monoclinic Mg1 O3 Si1(100) surface (C2/m), 6.2-Å-thick slab
functional: LDA
remark: doubtful: it includes the strain energy of another functional's geometry
γ$_{surf}$: 0.47 J m-2

SrHfP2 (R-3m), Ba substituting for Sr, 1 in 7
functional: PBEsol
density of states N(E) averaged over approximately E$_F$ ± 0.4 eV: 0.181 states/eV per atom